## ordered WS1.5Te0.5 (space group Pm)
DD-RSH-CAM results
calculated band gap: 1.47 eV

## ZnInAsTe (space group R3m), using the ZnInAsSe cell parameters
N12-SX results
calculated band gap: 1.39 eV

## HfRh2Zn (space group P4/mmm)
PET-MAD-S 1.6 (machine-learned potential) results
volume: 15.0 Å³/atom

## antimonselite (Sb2Se3), +1% strain applied along the [001] axis
rVV10 results
lowest optical phonon at the zone centre (negative if imaginary): 13.07 cm⁻¹

## PtSeS (space group P3m1)
r2SCAN+D3(BJ) results
volume: 19.7 Å³/atom

## HfZrPtSe3STe2 (space group Cm)
PET-OMat-S+D3(BJ) (machine-learned potential) results
volume: 23.9 Å³/atom

## Au2Ag3 (space group R-3m), using the Ni2Ag3 cell parameters
HSE06 results
remark: without LO-TO splitting
highest zone-center phonon: 217 cm-1

## Cd4HgS4Se (space group R3m)
HSE06 results
lattice constant a: 4.203 Å
lattice constant c: 51.49 Å
density: 5.423 g/cm³
mean distance to the nearest neighbour: 2.560 Å

## TaRh2Zn (space group Pmmm)
GGA-PBEsol results
remark: without LO-TO splitting
highest zone-center phonon: 215 cm-1

## LiSr2CuAs2 (space group P-6m2)
TPSSh results
calculated smallest direct gap: 1.076 eV

## ordered Mo0.25W0.75 (space group P4/mmm)
GGA-PBEsol results
resistivity at 300 K: 5.9 μΩ cm

## Ni2In3 (space group P-3m1)
HSE06 results
remark: without LO-TO splitting
highest zone-center phonon: 208 cm-1